DFT results

With r2SCAN-D4/SMD//B3LYP-D4 with no outer waters, we obtain for the aqueous conversion of [Fe(C6H6O7)(H2O)3] (octahedral, quintet, ligand bound by 1 alcohol OH and 2 carboxyl O, protonated at carboxyl O and coordinated alcohol O) to [Fe(C6H6O7)(H2O)2] (trigonal bipyramidal, quintet, ligand bound by 1 alcohol OH and 2 carboxyl O, protonated at carboxyl O and coordinated alcohol O) (balanced by liquid water; ligand, in any protonation state: citrate) (remark: not checked against measurements) a ΔG° at 25 °C of 19.2 kJ/mol. Calculations on the aqueous conversion of [Fe(CH2N5)2(H2O)4] (octahedral, quintet, ligand bound by 2 ring N) to [Fe(CH2N5)(CH3N5)(OH)(H2O)3] (octahedral, quintet, ligand bound by 2 ring N, protonated at ring N) (balanced by liquid water; ligand, in any protonation state: 5-aminotetrazolate) with LC-ωPBE-D3(BJ)/SMD//B3LYP-D4 with no outer waters (remark: not checked against measurements) yield a ΔG° at 25 °C of 19.5 kJ/mol.